According to SevenNet-0 (machine-learned potential), tetragonal trinickel boride (I-4, No. 82) has an elastic constant C44 of 66.43 GPa and a Poisson's ratio (Hill average) of 0.392. At the r²SCAN level, the (100) face of tetragonal RhIr2Fe (I-4m2, No. 119) (5.6 Å thick) shows a work function of 5.02 eV. According to vdW-DF2, monoclinic SnKFBr2 (P21/m, No. 11) has a hole mass (harmonic mean over directions) of 1.048 m_e. At the N12 level, neutral antisite Ga on the Sc sublattice in trigonal Ga2Cu2ScMg (P-3m1, No. 164) (calculated in a cell of 36 atoms) shows a density of states within about 0.4 eV of the Fermi level of 0.390 states/eV per atom. According to PBEsol+DMFT, the (100) face of tetragonal Ti2Sr2AsSbOF2 (I4mm, No. 107) (4.0 Å thick) has a largest lasting moment of a d shell in the paramagnet of 0.591 μB and a largest instantaneous moment of a d shell of 1.546 μB. At the AM05 level, the (11-20) face of rhombohedral HgMgI2 (R-3m, No. 166) (10.2 Å thick) (remark: doubtful: it includes the strain energy of another functional's geometry) shows a surface energy of 0.12 J/m2. According to rev-vdW-DF2, Sr on the Zr site in CdI2-type zirconium ditelluride (site fraction 1/9) (remark: doubtful) has a density of states within about 0.4 eV of the Fermi level of 0.328 states/eV per atom. According to vdW-DF-C09, Ba2N2Cl (C2/c) has a theoretical band gap of 0.00 eV. At the r2SCAN+rVV10 level, monoclinic Zn6Cu2Mn (C2/m, No. 12) (remark: not the ground state) shows a net magnetic moment of 0.42 μB/atom. At the HSE level, neutral antisite Hf on the Zr sublattice in hexagonal ZrHfCTe (P63mc, No. 186) (calculated in a cell of 32 atoms) shows a density of states within about 0.4 eV of the Fermi level of 0.217 states/eV per atom. At the HSE level, the (110) face of tetragonal PdPt4Fe5 (P4/mmm, No. 123) (3.8 Å thick) (remark: doubtful: the cells may be in different spin or electronic states, so their differences needn't come from the stated change) shows a net magnetic moment of 1.89 μB/atom. According to GGA-PBEsol, the (100) surface of BaPt2Zn2 (I4/mmm) (10.8 Å film) (remark: doubtful) has a density of states within about 0.2 eV of the Fermi level of 0.351 states/eV per atom.